Formula & Case & Method & Remark & Result \\
\hline
(101) surface of α-cristobalite SiO2 at a coverage of 4.9 NH2 nm⁻² & reaction aniline → NHPh* + H* (by N-H scission, opening one of the surface's Si-O bonds), 1.63 nm² surface unit cell, gas-phase pressure of 10 Pa & transition-state theory on r²SCAN+rVV10 & this method missed its lab check on sticking probabilities; the product can fall back, so it assumes a further step that takes 1 s; the slab has a lower form; the surface is metastable, as it has a lower form; with estimated vibrations & log10 of net reaction events per site per second at 150 °C, disregarding competing reactions -22.5; log10 of net reaction events per site per second at 250 °C, disregarding competing reactions -20.9; log10 of net reaction events per site per second at 350 °C, disregarding competing reactions -19.9; log10 of net reaction events per site per second at 450 °C, disregarding competing reactions -19.1 \\
amorphous Al2O3 film surface with an areal OH density of 7.2/nm² & reaction GeCl4 → GeCl3* + Cl*, 1.11 nm² surface unit cell, gas-phase pressure of 10 Pa & transition-state theory on HSE06-D3(BJ)//r²SCAN+rVV10 & r2SCAN+rVV10 missed its lab check on sticking probabilities; a lower path may exist; a product has no bond to the surface, and might desorb; includes a surface proton's move; one patch of a glass that a learned potential made; the product can fall back, so it assumes a further step that takes 1 s; the saddle may be that of another motion; the slab has a lower form; with estimated vibrations & log10 of net reaction events per site per second at 150 °C, disregarding competing reactions -0.2; log10 of net reaction events per site per second at 250 °C, disregarding competing reactions -2.4; log10 of net reaction events per site per second at 350 °C, disregarding competing reactions -4.2; log10 of net reaction events per site per second at 450 °C, disregarding competing reactions -5.5 \\
amorphous HfO2 film surface with an areal OH density of 6.7/nm² & reaction [CH3S]* + HfCp(NMe2)3 → NMe2* + [CH3S]Hf(C5H5)(NMe2)2 (HfCp(NMe2)3 = (cyclopentadienyl)tris(dimethylamido)hafnium) at a full inhibitor layer of methanethiol (bound by MeSH + OH* → CH3S* + H2O; 3.3 per nm²), 1.19 nm² surface unit cell, gas-phase pressure of 10 Pa & transition-state theory on HSE06-D3(BJ)//r²SCAN+rVV10 & not checked against measurements; from a constrained structure, not a true saddle; one patch of a glass that a learned potential made; the true top may be higher; with estimated vibrations & log10 of net reaction events per site per second at 150 °C, disregarding competing reactions -2.0; log10 of net reaction events per site per second at 250 °C, disregarding competing reactions -3.0; log10 of net reaction events per site per second at 350 °C, disregarding competing reactions -3.7 \\
pristine W(110) & reaction SiH(NMe2)3 → Si(NMe2)3* + H* (SiH(NMe2)3 = tris(dimethylamino)silane) at a full inhibitor layer of (dimethylamino)trimethylsilane (bound by SiMe3(NMe2) → SiC5H14N* + ½ H2; 2.0 per nm²), less one molecule per cell,, 1.48 nm² surface unit cell, gas-phase pressure of 10 Pa & transition-state theory on optB88-vdW//r²SCAN+rVV10 & not checked against measurements; from a constrained structure, not a true saddle; with estimated vibrations & log10 of net reaction events per site per second at 150 °C, disregarding competing reactions 4.3; log10 of net reaction events per site per second at 250 °C, disregarding competing reactions 4.3; log10 of net reaction events per site per second at 350 °C, disregarding competing reactions 4.2 \\
pristine Ru(0001) & reaction Ru(EtCp)2 → C14H17Ru* + H* (by C-H scission; Ru(EtCp)2 = bis(ethylcyclopentadienyl)ruthenium) at a full inhibitor layer of bis(dimethylamino)dimethylsilane (bound by SiMe2(NMe2)2 → SiC6H17N2* + ½ H2; 1.9 per nm²), 1.57 nm² surface unit cell, gas-phase pressure of 10 Pa & transition-state theory on rev-vdW-DF2//r²SCAN+rVV10 & not checked against measurements; an unconfirmed saddle; assumes that the H is carried off; the inhibitors move aside, over an unknown barrier; with estimated vibrations & log10 of net reaction events per site per second at 150 °C, disregarding competing reactions -2.6; log10 of net reaction events per site per second at 250 °C, disregarding competing reactions -2.4; log10 of net reaction events per site per second at 350 °C, disregarding competing reactions -2.2 \\
amorphous Si3N4 with 4.3 NH2 and 4.3 NH per nm², carrying the product of Mo(CO)6 → Mo(CO)5* + CO & reaction Mo(CO)5* + H2 → Mo(CO)4(H2)* + CO, 1.16 nm² surface unit cell, gas-phase pressure of 10 Pa & transition-state theory on rev-vdW-DF2//r²SCAN+rVV10 & not checked against measurements; its edge-sharing tetrahedra may be unusually reactive; one patch of a glass that a learned potential made; the ligand could probably leave far faster unaided; the slab has a lower form & log10 of net reaction events per site per second at 150 °C, disregarding competing reactions -11.0; log10 of net reaction events per site per second at 250 °C, disregarding competing reactions -7.8; log10 of net reaction events per site per second at 350 °C, disregarding competing reactions -5.6; log10 of net reaction events per site per second at 450 °C, disregarding competing reactions -4.0 \\
bare (100) face of TiN & reaction [C2H3O2]* + Zr(NMe2)4 → NMe2* + [C2H3O2]Zr(NMe2)3* (Zr(NMe2)4 = tetrakis(dimethylamido)zirconium) at a full inhibitor layer of acetic acid (bound by AcOH → C2H3O2* + ½ H2; 5.6 per nm²), 1.78 nm² surface unit cell, gas-phase pressure of 10 Pa & transition-state theory on r²SCAN+rVV10 & not checked against measurements; a higher saddle may lie on the way; an unconfirmed saddle; its electronic state is in doubt; the product can fall back, so it assumes a further step that takes 1 s; with estimated vibrations & log10 of net reaction events per site per second at 150 °C, disregarding competing reactions -24.3; log10 of net reaction events per site per second at 250 °C, disregarding competing reactions -23.2; log10 of net reaction events per site per second at 350 °C, disregarding competing reactions -22.8 \\
bare Mo(110) & reaction EtOH → OEt* + H* (by O-H scission; EtOH = ethanol), 1.12 nm² cell, gas at 10 Pa & transition-state theory on rev-vdW-DF2//r²SCAN+rVV10 & this method missed its lab check on sticking probabilities & log10 of net reaction events per site per second at 150 °C, disregarding competing reactions 4.6; log10 of net reaction events per site per second at 250 °C, disregarding competing reactions 4.5; log10 of net reaction events per site per second at 350 °C, disregarding competing reactions 4.5; log10 of net reaction events per site per second at 450 °C, disregarding competing reactions 4.5 \\
Si(110):H with one Si–H bond per top-layer atom & reaction Si-H* + PCl3 → Si-PCl2* + HCl, 1.25 nm² surface unit cell, gas-phase pressure of 10 Pa & transition-state theory on optB88-vdW//r²SCAN+rVV10 & r2SCAN+rVV10 missed its lab check on sticking probabilities; with estimated vibrations & log10 of net reaction events per site per second at 150 °C, disregarding competing reactions -16.7; log10 of net reaction events per site per second at 250 °C, disregarding competing reactions -13.4; log10 of net reaction events per site per second at 350 °C, disregarding competing reactions -11.1; log10 of net reaction events per site per second at 450 °C, disregarding competing reactions -9.4 \\
amorphous MoO3 with 4.1 OH per nm² (a model of molybdenum's native oxide) & reaction O-H* + Hf(NMe2)4 → O-Hf(NMe2)3* + HNMe2 (Hf(NMe2)4 = tetrakis(dimethylamido)hafnium) at a full inhibitor layer of ethanol (bound by EtOH + OH* → C2H5O* + H2O; 3.4 per nm²), less one molecule per cell,, 1.46 nm² cell, gas at 10 Pa & transition-state theory on HSE06-D3(BJ)//r²SCAN+rVV10 & not checked against measurements; a structure isn't fully relaxed; from a constrained structure, not a true saddle; its electronic state is in doubt; may be too low, as electrons probably enter the slab's coarsely sampled conduction band; one patch of a glass that a learned potential made; the true top may be higher; with estimated vibrations & log10 of net reaction events per site per second at 150 °C, disregarding competing reactions 4.1; log10 of net reaction events per site per second at 250 °C, disregarding competing reactions 4.1; log10 of net reaction events per site per second at 350 °C, disregarding competing reactions 4.0 \\
pristine Cu(111) & reaction HfCp(NMe2)3 → C11H22HfN3* + H* (by C-H scission; HfCp(NMe2)3 = (cyclopentadienyl)tris(dimethylamido)hafnium) at a full inhibitor layer of aniline (bound by aniline → C6H6N* + ½ H2; 5.4 per nm²), 1.48 nm² surface unit cell, gas-phase pressure of 10 Pa & transition-state theory on optB88-vdW//r²SCAN+rVV10 & not checked against measurements; a surface atom is drawn up, over an unknown barrier; from a constrained structure, not a true saddle; the final products' energy is unknown; with estimated vibrations & log10 of net reaction events per site per second at 150 °C, disregarding competing reactions -28.5; log10 of net reaction events per site per second at 250 °C, disregarding competing reactions -23.5; log10 of net reaction events per site per second at 350 °C, disregarding competing reactions -20.2 \\
amorphous Ta2O5 film surface with an areal OH density of 4.7/nm² & reaction [C4H9S]* + Ru(EtCp)2 → EtCp* + [C4H9S]Ru(EtCp) (Ru(EtCp)2 = bis(ethylcyclopentadienyl)ruthenium) at a full inhibitor layer of butanethiol (bound by BuSH + OH* → C4H9S* + H2O; 3.1 per nm²), less one molecule per cell,, 1.27 nm² surface unit cell, gas-phase pressure of 10 Pa & transition-state theory on HSE06-D3(BJ)//r²SCAN+rVV10 & not checked against measurements; from a constrained structure, not a true saddle; one patch of a glass that a learned potential made; the products lie above the transition state; the slab has a lower form; with estimated vibrations & log10 of net reaction events per site per second at 150 °C, disregarding competing reactions -18.1; log10 of net reaction events per site per second at 250 °C, disregarding competing reactions -12.6; log10 of net reaction events per site per second at 350 °C, disregarding competing reactions -10.7 \\
clean C54-TiSi2(001) & reaction HfCpCl3 → Hf(C5H5)Cl2* + Cl* (HfCpCl3 = trichloro(cyclopentadienyl)hafnium), 1.57 nm² surface unit cell, gas-phase pressure of 10 Pa & transition-state theory on optB88-vdW//r²SCAN+rVV10 & r2SCAN+rVV10 missed its lab check on sticking probabilities; an upper limit; includes a rearrangement of the surface; no saddle was found; other bonds change too; the slab has a lower form & log10 of net reaction events per site per second at 150 °C, disregarding competing reactions 4.1; log10 of net reaction events per site per second at 250 °C, disregarding competing reactions 4.1; log10 of net reaction events per site per second at 350 °C, disregarding competing reactions 4.1; log10 of net reaction events per site per second at 450 °C, disregarding competing reactions 4.0 \\